Calculated properties

When gaseous NMe (name: methylnitrogen) is calculated with ωB97X-D3(BJ), the N–C distance is 1.412 Å.